First-principles data

At the PBEsol on r²SCAN+rVV10 geometries level, a free-standing Hf0.5Zr0.5O2 slab (parent phase: tetragonal P42/nmc, orientation: (101), cation layers: 3) (indices based on a 3.6 × 3.6 × 5.2 Å unit cell, layered Hf/Zr ordering, 4 adsorbed H2O per face, 45 Å² surface cell) (remark: not checked against measurements; it may have no barrier to the lower form; only metastable) shows a total energy referenced to the bulk monoclinic (P21/c) crystal and isolated H2O molecules at T = 0 K of -56.5 meV per cation. At the LDA on r²SCAN+rVV10 geometries level, an m-HfO2 (111) slab in vacuum (P21/c, 5 cation layers) (H2O coverage of 1 per 49 Å² on each side) (remark: not checked against measurements) shows a total energy referenced to the bulk monoclinic (P21/c) crystal and isolated H2O molecules at T = 0 K of 284.7 meV per cation. At the r²SCAN+rVV10 level, an m-ZrO2 (111) slab in vacuum (P21/c, 5 cation layers) (H2O coverage of 5 per 49 Å² on each side) (remark: not checked against measurements) shows a total energy referenced to the bulk monoclinic (P21/c) crystal and isolated H2O molecules at T = 0 K of -135.9 meV per cation.